Simulation summary

At the r²SCAN level, ScZr<sub>4</sub>Zn (Cmmm, No. 65) shows a calculated density of 6.042 g/cm3, an average nearest-neighbor distance ⟨d<sub>NN</sub>⟩ of 2.976 Å, a unit-cell edge length a of 4.650 Å, a b lattice parameter of 14.83 Å, a cell length c of 3.788 Å and a mean distance d<sub>avg</sub> of the 12 nearest atoms from the Zn site of 3.161 Å.
According to r²SCAN, Ga<sub>2</sub>BiAs (R3m, No. 160) has a calculated density of 6.446 g/cm3, an average nearest-neighbor distance ⟨d<sub>NN</sub>⟩ of 2.535 Å, a unit-cell edge length a of 4.250 Å, a cell length c of 20.92 Å and a mean distance d<sub>avg</sub> of the 4 nearest atoms from the Bi site of 2.685 Å.
At the r²SCAN level, BaZn<sub>2</sub>As<sub>2</sub> (P4/mmm, No. 123) shows a calculated density of 6.168 g/cm3, an average nearest-neighbor distance ⟨d<sub>NN</sub>⟩ of 2.797 Å, a unit-cell edge length a of 4.124 Å, a cell length c of 6.616 Å and a mean distance d<sub>avg</sub> of the 4 nearest atoms from the Zn site of 2.662 Å.
According to r²SCAN+D3(BJ), AsSeF (P2<sub>1</sub>/m, No. 11) has a calculated density of 4.442 g/cm3, an average nearest-neighbor distance ⟨d<sub>NN</sub>⟩ of 1.990 Å, a unit-cell edge length a of 4.731 Å, a b lattice parameter of 3.485 Å, a cell length c of 7.865 Å and a β angle of the conventional unit cell of 94.52 degrees.
According to r²SCAN, PGaSO<sub>6</sub> (P312, No. 149) has a calculated density of 4.427 g/cm3, an average nearest-neighbor distance ⟨d<sub>NN</sub>⟩ of 1.764 Å, a unit-cell edge length a of 4.765 Å, a cell length c of 4.365 Å and a mean distance d<sub>avg</sub> of the 6 nearest atoms from the P site of 2.114 Å.
According to r²SCAN, VIr<sub>2</sub>Ga (Fm-3m, No. 225) has a calculated density of 14.92 g/cm3, an average nearest-neighbor distance ⟨d<sub>NN</sub>⟩ of 2.633 Å, a unit-cell edge length a of 6.081 Å and a mean distance d<sub>avg</sub> of the 8 nearest atoms from the Ir site of 2.633 Å.
According to r²SCAN, CsGaGeSeS3 (P1) has a calculated density of 3.571 g/cm3, an average nearest-neighbor distance ⟨d<sub>NN</sub>⟩ of 2.432 Å, a unit-cell edge length a of 6.249 Å, a b lattice parameter of 6.389 Å, a cell length c of 6.868 Å and a mean distance d<sub>avg</sub> of the 4 nearest atoms from the Cs site of 3.468 Å.
At the PBEsol level, NaZnP (P6<sub>3</sub>/mmc, No. 194) shows a calculated density of 3.356 g/cm3, an average nearest-neighbor distance ⟨d<sub>NN</sub>⟩ of 2.586 Å, a unit-cell edge length a of 3.995 Å, a cell length c of 8.544 Å and a mean distance d<sub>avg</sub> of the 10 nearest atoms from the P site of 2.978 Å.
According to HSE06, Zn<sub>2</sub>TiPbO<sub>6</sub> (R3, No. 146) has a calculated density of 7.168 g/cm3, an average nearest-neighbor distance ⟨d<sub>NN</sub>⟩ of 1.961 Å, a unit-cell edge length a of 5.251 Å, a cell length c of 14.02 Å and a mean distance d<sub>avg</sub> of the 6 nearest atoms from the Pb site of 2.167 Å.
At the r²SCAN level, Lu<sub>3</sub>NbN<sub>4</sub> (Cmmm, No. 65) shows a calculated density of 11.30 g/cm3, an average nearest-neighbor distance ⟨d<sub>NN</sub>⟩ of 2.280 Å, a unit-cell edge length a of 6.574 Å, a b lattice parameter of 9.240 Å, a cell length c of 3.260 Å and a mean distance d<sub>avg</sub> of the 6 nearest atoms from the Lu site of 2.332 Å.
According to r²SCAN, K2Rb2SeSO6 (P3m1) has a calculated density of 3.190 g/cm3, an average nearest-neighbor distance ⟨d<sub>NN</sub>⟩ of 2.050 Å, a unit-cell edge length a of 6.125 Å, a cell length c of 7.308 Å, an average distance d<sub>avg</sub> from K to the 6 nearest atoms of 2.864 Å and an average distance d<sub>avg</sub> from Rb to the 6 nearest atoms of 3.017 Å.
According to r²SCAN, CaMg2NP (P4/mmm) has a calculated density of 2.684 g/cm3, an average nearest-neighbor distance ⟨d<sub>NN</sub>⟩ of 2.319 Å, a unit-cell edge length a of 4.181 Å, a cell length c of 4.730 Å and a mean distance d<sub>avg</sub> of the 12 nearest atoms from the P site of 3.090 Å.